Computed values

rev-vdW-DF2 run on SiH2CH3 adsorbed on Si-terminated IrSi(011) (axes b < a < c) precovered with 2.5 CH2CHCH2 per nm², surface cell area 1.57 nm² finished: minimum adsorbate–surface Si–Ir distance = 2.35 angstrom, minimum adsorbate–surface H–Ir distance = 1.70 angstrom, internal C-H bond length of the adsorbate = 1.10 angstrom, internal C-Si bond length of the adsorbate = 1.88 angstrom, longest Si-H bond length in the adsorbate = 1.78 angstrom